1. TiNiP (210) in Pnma, outermost layer P, subsurface Ti: r²SCAN vacuum work function 4.30 eV
2. SmRu2Ge2 (101) in I4/mmm, outermost layer Ge, subsurface Ru: r²SCAN vacuum work function 4.65 eV